DFT results

- Pt$_8$LaCaB$_2$ (space group P6/mmm, no. 191): r²SCAN absorption of a small sphere in water (400 to 700 nm) 14 μm²/μm³, absorption of a small sphere in water (700 to 1350 nm) 4.0 μm²/μm³
- In$_2$Ni$_4$La$_2$Ca (space group C2/m, no. 12): r²SCAN absorption of a small sphere in water (400 to 700 nm) 18 μm²/μm³, absorption of a small sphere in water (700 to 1350 nm) 6.0 μm²/μm³
- Al$_2$Au$_2$PdNiTi$_2$ (space group P$\bar{4}$m2, no. 115): r²SCAN absorption of a small sphere in water (400 to 700 nm) 13 μm²/μm³, absorption of a small sphere in water (700 to 1350 nm) 7.8 μm²/μm³
- SnIn$_2$PdIr$_2$Y$_3$ (space group Amm2, no. 38): r²SCAN absorption of a small sphere in water (400 to 700 nm) 16 μm²/μm³, absorption of a small sphere in water (700 to 1350 nm) 6.1 μm²/μm³
- H-phase Ti$_2$CS: r²SCAN absorption of a small sphere in water (400 to 700 nm) 19 μm²/μm³, absorption of a small sphere in water (700 to 1350 nm) 6.4 μm²/μm³
- Li$_2$SbSe$_3$ (space group C2/m, no. 12): r²SCAN absorption of a small sphere in water (400 to 700 nm) 6.2 μm²/μm³, absorption of a small sphere in water (700 to 1350 nm) 5.5 μm²/μm³
- GaZn$_3$Pt$_4$La$_2$ (space group P$\bar{4}$m2, no. 115): r²SCAN absorption of a small sphere in water (400 to 700 nm) 21 μm²/μm³, absorption of a small sphere in water (700 to 1350 nm) 5.2 μm²/μm³
- SrCu3Ge (space group P4/nmm): r²SCAN absorption of a small sphere in water (400 to 700 nm) 25 μm²/μm³, absorption of a small sphere in water (700 to 1350 nm) 5.9 μm²/μm³
- Al$_2$GaPdSc$_3$Ge$_2$ (space group Amm2, no. 38): r²SCAN absorption of a small sphere in water (400 to 700 nm) 12 μm²/μm³, absorption of a small sphere in water (700 to 1350 nm) 4.4 μm²/μm³
- Ag7In2Ga2 (space group C2/m): r²SCAN absorption of a small sphere in water (400 to 700 nm) 14 μm²/μm³, absorption of a small sphere in water (700 to 1350 nm) 2.3 μm²/μm³
- Ta$_3$Ca$_2$Li$_2$O$_{10}$ (space group I4/mmm, no. 139): r²SCAN absorption of a small sphere in water (400 to 700 nm) 1.6 μm²/μm³, absorption of a small sphere in water (700 to 1350 nm) 25 μm²/μm³
- AlPdIrHf (space group F$\bar{4}$3m, no. 216): r²SCAN absorption of a small sphere in water (400 to 700 nm) 17 μm²/μm³, absorption of a small sphere in water (700 to 1350 nm) 8.9 μm²/μm³
- Ga$_3$Ni$_4$Zr (space group R$\bar{3}$m, no. 166): r²SCAN absorption of a small sphere in water (400 to 700 nm) 21 μm²/μm³, absorption of a small sphere in water (700 to 1350 nm) 6.4 μm²/μm³
- Co$_4$MgP$_2$ (space group P4$_2$/mnm, no. 136): r²SCAN absorption of a small sphere in water (400 to 700 nm) 17 μm²/μm³, absorption of a small sphere in water (700 to 1350 nm) 3.9 μm²/μm³
- Nb$_3$GeB (space group Cmcm, no. 63): r²SCAN absorption of a small sphere in water (400 to 700 nm) 12 μm²/μm³, absorption of a small sphere in water (700 to 1350 nm) 4.4 μm²/μm³
- AgPt$_4$Fe (space group P4/mmm, no. 123): r²SCAN absorption of a small sphere in water (400 to 700 nm) 14 μm²/μm³, absorption of a small sphere in water (700 to 1350 nm) 3.1 μm²/μm³
- ZnAuCuPd (space group F$\bar{4}$3m, no. 216): r²SCAN absorption of a small sphere in water (400 to 700 nm) 31 μm²/μm³, absorption of a small sphere in water (700 to 1350 nm) 2.8 μm²/μm³
- HfLaAs$_2$ (space group R$\bar{3}$m, no. 166): r²SCAN absorption of a small sphere in water (400 to 700 nm) 12 μm²/μm³, absorption of a small sphere in water (700 to 1350 nm) 12 μm²/μm³
- La2Pt3CuP4 (space group P-4m2): r²SCAN absorption of a small sphere in water (400 to 700 nm) 14 μm²/μm³, absorption of a small sphere in water (700 to 1350 nm) 7.5 μm²/μm³
- Al$_3$Ag$_3$Mg (space group R$\bar{3}$, no. 148): r²SCAN absorption of a small sphere in water (400 to 700 nm) 11 μm²/μm³, absorption of a small sphere in water (700 to 1350 nm) 8.6 μm²/μm³
- Au$_3$Cu$_2$Pt$_2$ (space group P$\bar{1}$, no. 2): r²SCAN absorption of a small sphere in water (400 to 700 nm) 19 μm²/μm³, absorption of a small sphere in water (700 to 1350 nm) 4.5 μm²/μm³
- Pd$_2$Ba$_3$Sb$_3$ (space group Cmcm, no. 63): r²SCAN+rVV10 absorption of a small sphere in water (400 to 700 nm) 14 μm²/μm³, absorption of a small sphere in water (700 to 1350 nm) 11 μm²/μm³
- SnSc$_4$CSb (space group Cmcm, no. 63): r²SCAN absorption of a small sphere in water (400 to 700 nm) 13 μm²/μm³, absorption of a small sphere in water (700 to 1350 nm) 5.6 μm²/μm³
- Fe$_3$Ti$_2$Zr (space group P4/mmm, no. 123): r²SCAN absorption of a small sphere in water (400 to 700 nm) 13 μm²/μm³, absorption of a small sphere in water (700 to 1350 nm) 6.3 μm²/μm³